DFT results

When CaLaCoCu (Amm2) is calculated with r²SCAN, the E_f is 0.06 eV per atom.
We ran GGA-PBEsol on Heusler TiRu2Al (Fm-3m) and found that its E_f is -0.74 eV per atom.
We ran HSE on Rb2AgIrCl6 (I4/m) and found that its E_f is -1.25 eV per atom.
We ran HSE on Ti2AgPtGa2 (P-6m2) (remark: doubtful: it includes the strain energy of another functional's geometry) and found that its E_f is -0.54 eV per atom.
We ran MACE-MPA-0 (machine-learned potential) on Pb2HgSeS2 (C2/c) and found that its E_f is -0.38 eV per atom.
We ran r²SCAN on GaAl2P3 (Immm) and found that its E_f is -0.25 eV per atom.
When Ta3Li2 (I4/mmm) is calculated with GGA-PBEsol, the E_f is 0.36 eV per atom.
We ran HSE on Ag2CdI4 (P-42m) and found that its E_f is -0.63 eV per atom.